Calculated properties

ZnBiF6 (R-3), +1.2% [0001] uniaxial strain
functional: PBEsol
strain averaged over the two transverse directions: -0.914 %